Computed values

r2SCAN+U run on Ca2MnV2O8·2H2O (space group P-1) finished: electron density of states mass = 5.4 m_e, effective density of conduction states at 300 K = 3.2e+20 per cm³, distance to the next conduction band of its spin = 0.01 eV, distance to the conduction bottom of the other spin = 0.08 eV, hole mass = 5.1 m_e, hole density of states mass = 3.2 m_e
DFT (r2SCAN) run on Fe₃Te₄ (space group R-3) finished: electrons per atom (filled shells, Fe 3d) = 6.7, band centre from the Fermi level (filled shells, Fe 3d) = -2.75 eV, electrons per atom (filled shells, Te 5s) = 1.9, band centre from the Fermi level (filled shells, Te 5s) = -11.54 eV, electrons per atom (filled shells, Te 5p) = 4.3, band centre from the Fermi level (filled shells, Te 5p) = -3.19 eV
DFT (r2SCAN) run on Na₂PtH₂F₈ (space group C2/m) finished: energy above hull = 0.0 meV/atom, cohesive energy = 3.62 eV/atom, density = 4.42 g/cm³, formation energy with spin-orbit coupling = -2.124 eV/atom
DFT (r2SCAN) run on ScNi6Ge6 (space group Immm) finished: wavelength (dip in reflectance) = 400 nm, reflectance (dip in reflectance) = 41 %
DFT (r2SCAN) run on Ca₈Pt₂Ga (space group C2/m) finished: absorption of a small sphere in water (400 to 700 nm) = 39 μm²/μm³, absorption of a small sphere in water (700 to 1350 nm) = 6.2 μm²/μm³
r2SCAN+rVV10 run on DyPaSe₄ (space group C2/m) finished: mean electron mass = 6.10 m_e
hybrid DFT (HSE06) run on BiIr₂O₆ (space group P-31m) finished: sizes of the largest moments within atomic spheres (Ir) = 0.61 μB, sizes of the largest moments within atomic spheres (O) = 0.16 μB
r2SCAN+rVV10 shifted to the HSE06 gap run on UBr₄Cl (space group P-1) finished: refractive index at long wavelengths = 2.01, electronic permittivity = 4.05, refractive index at 589 nm = 2.12, birefringence at long wavelengths = 0.049, birefringence at 589 nm = 0.055, onset of direct absorption at 1 per μm = 3.06 eV